DFT results

[transition-state theory on r2SCAN+rVV10 (no better than guessing on published processes)] bare Ru(0001) versus amorphous SiO2 with 4.1 OH per nm², initial uptake of (1-ethyl-1,4-cyclohexadiene)(ethylbenzene)ruthenium after the inhibitor (dimethylamino)trimethylsilane (100 Pa; a layer with a one-molecule gap in each cell wherever it stays), precursor at 10 Pa (remark: this method missed its lab check on sticking probabilities; first steps on ideal surfaces, not a film's selectivity; one patch of a glass that a learned potential made; the limits are for a further step that takes 1 s or no time; the reference surface relaxed to a lower form; the slab has a lower form; this approach missed its lab check on selectivity; uptake on Ru(0001) may be too high; uptake on SiO2 is rough): lower limit of log10 of the uptake-rate ratio Ru(0001)/SiO2 at 150 °C = 9.7, lower limit of log10 of the uptake-rate ratio Ru(0001)/SiO2 at 250 °C = 9.0, upper limit of the log10 uptake-rate ratio Ru(0001)/SiO2 at 150 °C = 19.6, upper limit of the log10 uptake-rate ratio Ru(0001)/SiO2 at 250 °C = 19.8